First-principles data

[WC] (010)-oriented Sn2AgCo surface (space group #31), 6.9 Å thick layer: mean density of states in a window of roughly ±0.2 eV centred on EF = 0.902 states/eV per atom